{"compound": "the reaction Ru(MeCp)2(g) + 17/2 CH3OH(g) → Ru(s) + 17/2 CO(g) + 12 CH4(g)", "method": "optB88-vdW//rev-vdW-DF2", "remark": "this method missed its lab check, putting depositions too far uphill", "ΔEel for the reaction [eV]": -0.29, "free energy of reaction, ΔGr, at 200 °C and a partial pressure of 1 bar for each gas [eV]": -8.83, "free energy of reaction, ΔGr, at 300 °C and a partial pressure of 1 bar for each gas [eV]": -10.35, "free energy of reaction, ΔGr, at 400 °C and a partial pressure of 1 bar for each gas [eV]": -11.86}
{"compound": "the reaction MoO2Cl2(g) + 4 BH3(g) → Mo(s) + 2 BH2Cl(g) + 2 BH2OH(g) + H2(g)", "method": "optB88-vdW//rev-vdW-DF2", "remark": "this method missed its lab check, putting depositions too far uphill", "ΔEel for the reaction [eV]": -3.97, "free energy of reaction, ΔGr, at 200 °C and a partial pressure of 1 bar for each gas [eV]": -3.71, "free energy of reaction, ΔGr, at 300 °C and a partial pressure of 1 bar for each gas [eV]": -3.71, "free energy of reaction, ΔGr, at 400 °C and a partial pressure of 1 bar for each gas [eV]": -3.70}